With HSE06 with spin-orbit coupling where it matters, we obtain for CoPSe (Pbca, No. 61) an average electron effective mass of 1.10 m_0.
With r²SCAN, we obtain for MnCoAl2 (P4/mmm) a maximum on-site magnetic moment of 2.89 μ_B, a magnetization of 0.60 T, a magnitude of the spin polarisation of the Fermi-level density of states of 10 % and an energy change from FM to the most stable non-FM ordering of 58 meV per magnetic atom.